* CuAl₂ (I4/mcm, No. 140), bound Ar–vacancy pair, with the vacancy on the Cu site,, Ar next to 11 Al and 3 Cu, one Al atom moved from its own site to a site of Cu: RPBE on rescaled r2SCAN geometries (remark: not checked against measurements; the small cell strains the interstitial, raising its energy) interstitial Ar–vacancy binding energy without zero-point correction (positive = attractive) 1.59 eV, Eb(Ar–vacancy) for interstitial Ar (positive = bound, incl. r²SCAN ZPE) 1.59 eV
* Al₃Sc (Pm3̄m, No. 221), bound Ar–vacancy pair, with the vacancy on the Al site,, Ar next to 4 Sc and 8 Al: RPBE on rescaled r2SCAN geometries (remark: not checked against measurements; the small cell strains the interstitial, raising its energy) interstitial Ar–vacancy binding energy without zero-point correction (positive = attractive) 3.41 eV, Eb(Ar–vacancy) for interstitial Ar (positive = bound, incl. r²SCAN ZPE) 3.41 eV
* Cu (Fm3̄m, No. 225), bound vacancy–argon pair, Ar next to 12 Cu: PBEsol on rescaled r2SCAN geometries (remark: not checked against measurements; the small cell strains the interstitial, raising its energy) interstitial Ar–vacancy binding energy without zero-point correction (positive = attractive) 4.53 eV, Eb(Ar–vacancy) for interstitial Ar (positive = bound, incl. r²SCAN ZPE) 4.53 eV